First-principles data

| Formula | System | Theory | Remark | Defect level (0/-1) above EV of a-La2O3 [eV] | Defect level (-1/-2) above EV of a-La2O3 [eV] |
|---|---|---|---|---|---|
| O vacancy next to 2 substitutional N on 2 neighboring O sites, near the interface of amorphous La2O3 on amorphous SiO2 | 1.8 angstroms inside the La2O3 (amorphous) from interface 1 | HISS | one site in one model; a metastable level in HSE06; the glass itself may hold the carrier; the defect moves or rebonds away from this site; includes a wider rearrangement of the stack; the same calculation in HSE06 missed its lab check | 5.09 | 5.04 |